{"formula": "single W adatom on a 1-ML pseudomorphic Ru overlayer on Cu(111)", "xc": "r2SCAN+rVV10", "remark": "this method missed its lab check on metal adatoms; the adatom is metastable, as it's lower once it enters or rearranges the surface; the adatom is partly embedded, or the surface buckles under it; the slab's magnetism may be an artefact; the added element's arrangement is assumed", "Ead, free-atom reference (negative for exothermic adsorption) [eV]": -8.137}